Calculated properties

* BaSrHfNbO$_6$ (space group #216): DFT (r2SCAN) O 2p PDOS per atom integrated over occupied states 5.0, normalized first moment of the occupied O 2p projected density of states about E$_F$ -5.85 eV